rev-vdW-DF2 predicts that Ge2SbGaTe5 (P3m1, No. 156) ((0001)-plane biaxial strain: -1.5%, cell clamped out of plane) has a DOS near E_F (about ±0.2 eV) of 0.308 states/eV per atom, an E_strained − E_unstrained of 4.700 meV atom⁻¹ and a mean in-plane normal stress in the tension-positive convention of -1.646 GPa.
PBE+D3(BJ) predicts that ordered AlSe0.5S0.5 (P3m1, No. 156) (-0.8% isotropic strain within the (0001) plane) has an out-of-plane strain ε_⊥ for the (0001) orientation of 0.423 %.
GFN1-xTB (tight binding) gives ordered Ge0.75Sn0.25 (P3m1, No. 156) a V/N of 26.3 A^3/atom.
LDA gives IrNiSi2 (Pmc2_1, No. 26) (remark: doubtful: it includes the strain energy of another functional's geometry) a formation energy per atom of -0.64 eV atom⁻¹.